DFT results

## (001)-oriented Au₈CuIn₂ surface in #71, 5.9 Å thin film
HISS results
remark: doubtful
density of states within about 0.2 eV of the Fermi energy: 0.218 states/eV per atom

## (100)-oriented VW₈ surface in #139, 18.8 Å thin film
HISS results
remark: doubtful: it includes the strain energy of another functional's geometry
surface formation energy: 4.90 J m-2

## (100)-oriented PbCd₄Te₅ surface in #44, 6.9 Å thin film
HSE06 hybrid DFT results
EA: 3.51 eV

## YTi₂Al₄ in #139
r2SCAN+rVV10 results
density of states within about 0.4 eV of the Fermi energy: 0.855 states/eV per atom

## CrIr5 in P4/mmm, (110) surface, 5.7 Å film
EV93 results
theoretical energy band gap: 0.00 eV

## (100)-oriented TiPt₇ surface in #139, 5.8 Å thin film
SG4 results
remark: doubtful: it includes the strain energy of another functional's geometry
surface formation energy: 2.50 J m-2

## TiWMoAl₉ in #42, neutral aluminum vacancy (V_{Al}) (next to 8 Al, 2 Mo and 2 W), 36-atom cell, chemical potentials of the pure elements
r2SCAN meta-GGA results
E_form: 1.12 eV

## Mn3PtN in P-4m2, neutral Mn vacancy (site 1 of 2), 40-atom cell
DFT (PBEsol) results
density of states within about 0.4 eV of the Fermi energy: 0.746 states/eV per atom
degree of spin polarisation around E_F: 1.04 %
net spin magnetic moment per cell: 3.973 μB
largest single-site spin moment (m_max): 2.693 μB

## Ga₈N₃P₃Sb₂ in #6
HSE06 hybrid DFT results
theoretical highest occupied to lowest unoccupied eigenvalue gap: 0.026 eV

## InSnBr₃ in #148
HSE06 hybrid DFT results
theoretical smallest valence-to-conduction band gap at the same k-point: 2.596 eV

## Sr₂AlBiO₆ in #87, neutral strontium vacancy (V_{Sr}), 30-atom cell, chemical potentials of the pure elements
SevenNet-0 (machine-learned potential) results
E_form: 7.92 eV

## V₅Mn₆Ge in #65
DFT (PBEsol) results
bulk modulus B: 254 GPa